* AuCuSb [Pmm2], (010) surface plane, slab thickness = 10.5 Å: DFT-r2SCAN workfunction 4.62 eV
* C4Ta3Zr [Pm-3m], neutral Va_{Ta}, 32-atom simulation cell: DFT-PBEsol average outward displacement of the defect's nearest neighbors 0.065 Å, max. displacement of host atoms 0.087 Å
* ordered Al0.8Ga0.2As [Cm]: LAK hole effective mass (harmonic mean over directions) 0.254 m_e
* AgK2S4Ta [Fddd], (010) surface plane, slab thickness = 13.5 Å: DFT-PBE specific surface energy 0.17 J m-2